Calculations on intermetallic TiRhCoPb (R3m, no. 160) (on the lattice of TiRhCoSn) with r2SCAN yield a net moment of 0.00 μB per atom.

Calculations on ScTi₂As (scandium titanium arsenide) (Cmcm, no. 63) with WC yield a net moment of 0.21 μB per atom.

With PBEsol, we obtain for intermetallic Co₂CuAl₄ (C2/m, no. 12) a net moment of 0.10 μB per atom.

With r2SCAN, we obtain for Pt3Mn4 (R3) (at 5 GPa) (remark: not the ground state) a net moment of 2.36 μB per atom.

With optB88-vdW, we obtain for BiNiO3 (R3m) a net moment of 0.05 μB per atom.

With r2SCAN, we obtain for intermetallic Mn₂AgAl₃ (P4/mmm, no. 123) (-3% uniaxial strain along [001]) a net moment of 0.97 μB per atom.

With MS-B86bl, we obtain for intermetallic Mn₂FeNi₉ (P3̄m1, no. 164) a net moment of 1.35 μB per atom.

With PBEsol+SOC, we obtain for Na₂FeH₄ (sodium iron hydride) (Fmmm, no. 69) (spins parallel) a net moment of 0.14 μB per atom.

Calculations on Sr₂CuF₆ (strontium copper fluoride) (Cmce, no. 64) (+1% uniaxial strain along [100]) with PBEsol yield a net moment of 0.11 μB per atom.

With HSE12s, we obtain for In₃AlRh₂Cu₂Fe₄Hf₄ (Fmm2, no. 42) (remark: not the ground state) a net moment of 0.69 μB per atom.

Calculations on MnGaO₃ (manganese gallium oxide) (P6₃/mmc, no. 194) with WC yield a net moment of 0.80 μB per atom.

Calculations on MnIr₄Ge₆ (manganese iridium germanide) (I4̄2m, no. 121) (on the lattice of MnCo4Ge6) with HSE06 yield a net moment of 0.43 μB per atom.

With LDA, we obtain for CaNiO₂ (calcium nickel oxide) (P4/mmm, no. 123) (remark: doubtful) a net moment of 0.10 μB per atom.

Calculations on CsRb₂RhO₄ (cesium rubidium rhodium oxide) (I4̄m2, no. 119) (-1% uniaxial strain along [001]) with HSE06 yield a net moment of 0.25 μB per atom.

With SCAN+rVV10, we obtain for GaAl₃Hg₄Co₄Rh₄ (P4̄3m, no. 215) (at 6 GPa) a net moment of 0.37 μB per atom.

With PBEsol+SOC, we obtain for VBAsO (P4/nmm) a net moment of 0.66 μB per atom.